{"formula": "AlGeP", "sg": "P3m1", "xc": "TM", "electron effective mass m* [mₑ]": 0.35}